First-principles data

Task: estimate the r²SCAN+D3(BJ) result for a V2Ru(0001) slab (space group P-3m1, trigonal) (13.3 Å film).
Answer: electron work function 3.95 eV

Q: What does GGA-PBEsol give for the (001) surface of YRu4P2 (space group P42/mnm) (9.4 Å film)?
A: The electron work function is 4.32 eV.